Computed values

optB88-vdW//rev-vdW-DF2 predicts that CN on Rh(100) (lateral cell area: 1.16 nm²) has a coverage-dependent average formation energy per adsorbate, θ = 13.8 nm⁻², relative to CH4, NH3 and H2 in the gas phase of 3.08 eV.

HSE06 on r2SCAN geometries predicts that an extra W atom in amorphous LaAlO3 (charge +2, Fermi level at mid-gap, mean over cells' lowest sites) (remark: not checked against measurements; a learned potential made the glass) has an E_sol (ref. free W atom) of -5.08 eV.